According to AM05, cubic Sc-Hf-Pt-Pd compound ScHfPtPd [F4̄3m] has a near-Fermi-level density of states (DOS, window half-width ≈ 0.4 eV) of 0.855 states/eV per atom.

At the r²SCAN level, rhombohedral palladium (0001) [R3̄m] (6.8 Å film) shows a work function φ of 5.25 eV. In experiments on Pd (Fm-3m), the work function is 5.22 eV (polycrystal, photoelectric effect).

At the PBEsol level, GdP5 [P21/m] shows a shortest interatomic distance of 2.169 Å.

At the PBEsol level, Zr_Ta in trigonal Ti-Ta-Nb-Ru compound Ti₃Ta₂NbRu₆ [P3̄m1] (1 in 8) shows a near-Fermi-level density of states (DOS, window half-width ≈ 0.4 eV) of 1.005 states/eV per atom.

At the N12 level, P_S (site 4 of 6) in trigonal ZrSn₄S₆Se₄ [P3m1] (1 in 18) (remark: doubtful: it includes the strain energy of another functional's geometry) shows an energy of substitution of 2.07 eV.

According to r²SCAN, S substituting for I in a sheet of Ca2MnI6 (1 in 24) has a total magnetic moment per cell of 19 μB and a maximum site-projected spin moment of 4.661 μB.

At the PBEsol level, monoclinic titanium boride Ti₂B₃ [C2/c] shows a near-Fermi-level density of states (DOS, window half-width ≈ 0.4 eV) of 0.352 states/eV per atom.

At the N12 level, Nb substituting for Cu in CaCuO2 [P4/mmm] (1 in 8) shows a near-Fermi-level density of states (DOS, window half-width ≈ 0.4 eV) of 0.203 states/eV per atom.

At the r2SCAN+SOC level, Sb_As⁰ in orthorhombic In₄N₂AsSb [Pmm2] (32-atom cell) shows a near-Fermi-level density of states (DOS, window half-width ≈ 0.4 eV) of 0.223 states/eV per atom.

According to r²SCAN, Cu2CrSnS4 [P-42m] has a unit cell dimension a of 5.563 Å, a unit-cell edge length c of 5.211 Å, a mass per unit volume of 4.387 g/cm³, an average nearest-neighbor distance ⟨dNN⟩ of 2.335 Å and a Cr–neighbour distance averaged over the 4 closest atoms of 2.384 Å.

At the LDA level, Cd_Ca in rock salt quicklime (1 in 16) (remark: doubtful: it includes the strain energy of another functional's geometry) shows an energy of substitution of 4.04 eV.

According to r²SCAN, monoclinic ordered Ba₀.₅Sr₀.₅Mg₅Ni₂ [C2/m] has a near-Fermi-level density of states (DOS, window half-width ≈ 0.4 eV) of 0.558 states/eV per atom and a ΔH_mix relative to BaMg₅Ni₂ (Immm) and SrMg₅Ni₂ (Immm) of 1.253 meV atom⁻¹.

At the PBEsol level, tetragonal Ir-Pt-Sn compound IrPtSn₄ (101) [P4/mmm] (11.1 Å film) shows a near-Fermi-level density of states (DOS, window half-width ≈ 0.2 eV) of 0.286 states/eV per atom.

At the vdW-DF2 level, W_Cr in rhombohedral barium chromate(V) [R3̄m] (1 in 4) (remark: doubtful: it includes the strain energy of another functional's geometry) shows an energy of substitution of -0.69 eV.

At the r²SCAN level, orthorhombic WSi₂C₃ (100) [Imm2] (9.1 Å film) shows an average nearest-neighbor distance ⟨dNN⟩ of 1.865 Å, a height difference between the highest and lowest nuclei in the film of 7.696 Å and a shortest interatomic distance of 1.775 Å.

At the SevenNet-l3i5 (machine-learned potential) level, orthorhombic strontium nickel germanide SrNiGe₂ [Cmcm] shows a ΔHf of -0.54 eV/atom.

According to MACE-MPA-0 (machine-learned potential), Ag substituting for Pb (site 2 of 4) in Pb4Cd2SnTe7 [Cm] (1 in 12) has an energy of substitution of 1.00 eV.

At the HSE06 level, hexagonal ordered Ba₀.₅Ca₀.₅As [P6̄m2] shows a VRH shear modulus G of 25.52 GPa, an aggregate Young's modulus Y (VRH) of 63.58 GPa, an elastic modulus C11 of 75.94 GPa, an elastic modulus C12 of 31.40 GPa, an elastic modulus C13 of 20.55 GPa and an elastic modulus C33 of 78.31 GPa.

At the HSEsol level, orthorhombic Co-Pt-Ni compound CoPt₂Ni (110) [Pmm2] (4.3 Å film) (remark: doubtful: the cells may be in different spin or electronic states, so their differences needn't come from the stated change) shows a magnetic moment per atom of 1.06 Bohr magnetons per atom.

According to AM05, Pt_Ta⁰ in rhombohedral Ta-Pt-Al compound Ta₂PtAl₃ [R3̄m] (24-atom cell) has a near-Fermi-level density of states (DOS, window half-width ≈ 0.4 eV) of 0.450 states/eV per atom.

According to LDA, C14 Laves phase ScRe₂ has a near-Fermi-level density of states (DOS, window half-width ≈ 0.4 eV) of 0.725 states/eV per atom.

According to PBEsol, orthorhombic Ag-Cu compound Ag₉Cu (110) [Pmmm] (6.9 Å film) (remark: doubtful) has a work function φ of 4.64 eV.

At the r²SCAN level, tetragonal MgTl₂SiTe₄ (100) [I4̄2m] (8.3 Å film) shows an E_vac − E_CBM of 4.47 eV.

According to r2SCAN+SOC, AlB2-type yttrium disilicide has a near-Fermi-level density of states (DOS, window half-width ≈ 0.4 eV) of 0.510 states/eV per atom.